HSE run on As1 Ga1, Si-for-Ga substitution next to a vacant Ga site, charge -1, spin 1/2, about C1 symmetry, nucleus: As with 3 Ga at 2.42 to 2.46 Å, 3.6 Å from the atom with the most spin (remark: the isotropic part lacks core polarization; in a test radical the isotropic part was over 25% off the all-electron value) finished: smallest-magnitude principal value of the ⁷⁵As hyperfine tensor = 169 MHz, ⁷⁵As hyperfine principal component A2 (ordered by magnitude) = 171 MHz, arsenic-75 hyperfine tensor eigenvalue with the largest absolute value = 263 MHz